Calculated properties

- SnS2, two-dimensional crystal, 2L, θ = 180°, S aligned over a deeper S atom: HSE06+D3(BJ) computed band-gap energy 2.3 eV